With r2SCAN, we obtain for tetragonal CuPd<sub>4</sub>Y<sub>2</sub>Sb<sub>3</sub> (P-4m2) a formation energy of -0.76 eV/atom.
With r2SCAN, we obtain for SrPd6Bi4 (P-6m2) a formation energy of -0.36 eV/atom.